1. AgMgGaTe3 in I-42d, (105) surface: r2SCAN meta-GGA (remark: perhaps lowered by a distortion) surface energy 0.34 J/m2
2. La2Pd4Al3 in C2/m, (10-1) surface: r2SCAN meta-GGA (remark: perhaps lowered by a distortion) surface energy 0.82 J/m2
3. tetragonal scheelite BiVO4 in I41/a, (114) face: r²SCAN+rVV10 surface energy 0.70 J/m2
4. orthorhombic Al1 Ge1 Mo1 in F222, (311) face: r2SCAN meta-GGA surface energy 1.87 J/m2
5. cubic In4 S4 Si1 in Pa-3, (210) face: r2SCAN meta-GGA surface energy 0.67 J/m2
6. cubic As12 Rh4 Sr1 in Im-3, (110) face: r2SCAN meta-GGA surface energy 0.86 J/m2
7. monoclinic Cd1 Cu2 Ge1 S1 Se3 in Cm, (111) face: r2SCAN meta-GGA surface energy 0.45 J/m2
8. ScSnH in P-6m2, (10-10) surface: r2SCAN meta-GGA surface energy 0.79 J/m2
9. hexagonal Ba1 Li2 Pt3 in P6/mmm, (11-21) face: r2SCAN meta-GGA surface energy 1.06 J/m2
10. rhombohedral Si3 Te4 in R-3m, (0001) face: r²SCAN+rVV10 surface energy 0.18 J/m2
11. rhombohedral Na1 Nb1 O6 Sr3 in R-3c, (11-20) face: r2SCAN meta-GGA surface energy 0.98 J/m2
12. monoclinic Cu1 P2 in P21/c, (111) face: r2SCAN meta-GGA surface energy 0.77 J/m2
13. LiSc3Pt4 in P4/mmm, (104) surface: r²SCAN+rVV10 surface energy 1.59 J/m2
14. CaAl2Si2-type BaCd2As2, (0001) face: r²SCAN+rVV10 surface energy 0.66 J/m2
15. tetragonal Ge2 In1 Pd7 in I4/mmm, (116) face: r2SCAN meta-GGA surface energy 1.27 J/m2
16. Y3BiO7 in Cmcm, (110) surface: r2SCAN meta-GGA (remark: may be polar) surface energy 1.11 J/m2
17. triclinic Ba8 O47 Pt8 S1 Te8 in P1, (001) face: r2SCAN meta-GGA (remark: may be polar) surface energy 1.16 J/m2
18. tetragonal ZrO2, (001) face: r²SCAN+rVV10 surface energy 1.66 J/m2; vs experiment: ZrO2 (tetragonal, P42/nmc): mean surface energy 0.9 J/m² (powder, nanostructure, surface enthalpy, nanocrystalline, area from XRD crystallite size, oxide melt solution calorimetry)
19. cubic Cr3 N1 Ta3 in Fd-3m, (110) face: r²SCAN+rVV10 surface energy 3.18 J/m2
20. Fe5Al3B2 in P4/mbm, (110) surface: r2SCAN meta-GGA surface energy 2.00 J/m2
21. orthorhombic La2 O4 Zn1 in Cmce, (131) face: r2SCAN meta-GGA surface energy 0.97 J/m2
22. orthorhombic C1 F2 Gd1 K1 O3 in Fddd, (012) face: r2SCAN meta-GGA surface energy 0.42 J/m2
23. Sc3Pd4In in Im-3m, (110) surface: r2SCAN meta-GGA surface energy 1.12 J/m2
24. monoclinic Hf5 N2 Zr2 in C2/m, (31-1) face: GGA-PBEsol surface energy 2.01 J/m2
25. orthorhombic O6 V2 Zn1 in Pbcn, (310) face: r²SCAN+rVV10 surface energy 0.84 J/m2
26. monoclinic Ag3 Bi1 Te4 in P2/m, (001) face: r²SCAN+rVV10 (remark: perhaps lowered by a distortion) surface energy 0.31 J/m2
27. orthorhombic Ca1 Cd1 Sb2 in Pnma, (410) face: r²SCAN+rVV10 surface energy 0.55 J/m2
28. rhombohedral Hf2 Ni3 Si1 in R-3m, (10-14) face, no spin: r2SCAN meta-GGA surface energy 2.34 J/m2
29. monoclinic ordered Y2Te2.5S0.5 in C2/m, (110) face: r²SCAN+rVV10 surface energy 0.54 J/m2
30. hexagonal Ca1 Ge1 Zn1 in P63/mmc, (10-13) face: r2SCAN meta-GGA surface energy 1.03 J/m2
31. tetragonal Ag6 Ca1 Ga2 in P4/mmm, (100) face: r2SCAN meta-GGA surface energy 0.98 J/m2
32. monoclinic Au2 Cd1 Sn1 in P21/m, (210) face: r2SCAN meta-GGA (remark: perhaps lowered by a distortion) surface energy 0.59 J/m2